First-principles data

the reactant complex of the gas-phase protolysis Ni(tmeda)Cl2 + (CH3)2NNH2 → Ni(CH3N(CH3)NH)(tmeda)Cl + HCl, triplet; tmeda: tetramethylethylenediamine / ωB97X-D3(BJ) / Ni-Cl distance (bond that the reaction breaks): 2.30 Å / Ni-Cl Mayer bond order (bond that the reaction breaks): 0.68 / H-N distance (bond that the reaction breaks): 1.02 Å / H-N Mayer bond order (bond that the reaction breaks): 0.97 / Ni-N distance (bond that the reaction forms): 2.26 Å / Ni-N Mayer bond order (bond that the reaction forms): 0.32
transition structure for the gas-phase insertion reaction between NiCl2 and SiCl2 to give Ni(SiCl3)Cl, singlet reaction channel / ωB97X-D3(BJ) (remark: spin-contaminated) / Ni-Cl distance (breaking bond): 2.25 Å / Ni-Cl Mayer bond order (breaking bond): 0.61 / Ni-Si distance (forming bond): 2.59 Å / Ni-Si Mayer bond order (forming bond): 0.34 / Si-Cl distance (forming bond): 2.31 Å / Si-Cl Mayer bond order (forming bond): 0.66
gaseous NiCl2(tmeda), name: dichloro(tetramethylethylenediamine)nickel / ωB97X-D3(BJ) / Ni-Cl distance (center to ligand): 2.214 Å / Ni-N distance (center to ligand): 2.088 Å / Cl-Ni-Cl angle: 141 degrees / Cl-Ni-N angle: 104 degrees / N-Ni-N angle: 88 degrees